Task: estimate the PBEsol ΔSCF on r2SCAN+rVV10 geometries result for a Cl atom (bonded to H, and to Ru of the surface; donating an H bond to O) of intact adsorbed HCl on Ru(0001)-p(2×2)-O (θ = 1/4, hcp sites) (coverage 0.99 per nm²) (remark: at best metastable, as a reacted form is lower).
Answer: Cl 2p3/2 binding energy (referenced to the Fermi level, calibrated to one measured line) 200.26 eV